As₃BGa₄Sb₂ in Cm, no. 8 | PBEsol | transverse speed of sound in a polycrystal 2.844 km/s | elastic Debye temperature 331.6 K
Ag₂Al₃Co in P4/mmm, no. 123 | PBEsol | transverse speed of sound in a polycrystal 2.755 km/s | elastic Debye temperature 378.1 K
Cs3RbAu2Sb2 in Pm | PBEsol | transverse speed of sound in a polycrystal 0.952 km/s | elastic Debye temperature 93.52 K
ordered Pd₂Si₀.₇₅Ge₀.₂₅ in I4mm, no. 107 | PET-OMat-S (machine-learned potential) | transverse speed of sound in a polycrystal 2.016 km/s | elastic Debye temperature 274.3 K